{"formula": "ordered AlTe0.5Se0.5", "case": "two-dimensional structure, two monolayers stacked with a 180° twist, selenium above tellurium", "xc": "PBE+D3(BJ)", "remark": "doubtful", "electron affinity [eV]": 3.65}
{"formula": "Co3Ge2", "sg": "P-6m2, hexagonal", "xc": "PBEsol", "volume [Å³/atom]": 12.5}
{"formula": "CuNi2Ge2", "sg": "Pmma", "xc": "PBE", "theoretical band gap [eV]": 0.00}
{"formula": "In2AlBN4", "sg": "P3m1, trigonal", "case": "2/2 superlattice", "xc": "PBE", "formation energy [eV/atom]": -0.10}
{"formula": "SnSb2Te4", "case": "two-dimensional structure", "xc": "PBE", "electron affinity [eV]": 4.24}
{"formula": "SnGeSi4", "sg": "I-4m2, tetragonal", "case": "1/1 superlattice", "xc": "PBEsol", "volume [Å³/atom]": 22.6}
{"formula": "HfMoV2O8", "sg": "C222, orthorhombic", "case": "1/1 superlattice", "xc": "PBE+U", "magnetic moment [μB/atom]": 0.33}
{"formula": "ordered YTa0.5Nb0.5O4", "sg": "P2, monoclinic", "case": "1/1 superlattice", "xc": "RPBE", "remark": "doubtful", "electron effective mass [m_e]": 2.62}
{"formula": "yttrium scandate", "sg": "P6_3/mmc, hexagonal", "xc": "MACE-MPA-0 (machine-learned potential)", "formation energy [eV/atom]": -3.68}
{"formula": "MnFe2Co", "sg": "Pmmm", "xc": "MS2", "density of states within about 0.4 eV of the Fermi level [states/eV per atom]": 0.595, "spin polarisation near the Fermi level [%]": 57.92, "largest spin moment on one atom [μB]": 3.033}
{"formula": "Y3GaC", "sg": "Pm-3m, cubic", "xc": "r2SCAN", "lattice constant a [Å]": 4.856, "density [g/cm³]": 5.054, "mean distance to the nearest neighbour [Å]": 2.629, "mean distance from Ga to its 12 nearest neighbours [Å]": 3.434}
{"formula": "tin disulfide", "case": "two-dimensional structure, 180°-twisted bilayer with S directly above non-interfacial S", "xc": "LDA", "electron affinity [eV]": 5.59}
{"formula": "CoPtAl2", "sg": "P2_1, monoclinic", "xc": "PBEsol", "lattice constant a [Å]": 4.713, "lattice constant b [Å]": 4.749, "lattice constant c [Å]": 4.724, "density [g/cm³]": 9.675, "mean distance to the nearest neighbour [Å]": 2.431, "β of the conventional cell [°]": 90.51}
{"formula": "cubic hafnium oxide", "sg": "Fm-3m, cubic", "xc": "PBEsol", "electron effective mass [m_e]": 0.81}
{"formula": "ordered Cd0.25Zn0.75S0.5Te0.5", "sg": "P3m1, trigonal", "xc": "optB86b-vdW", "formation energy [eV/atom]": -0.52}
{"formula": "Y3Si2F", "sg": "P-4m2, tetragonal", "xc": "PBEsol", "volume [Å³/atom]": 22.7}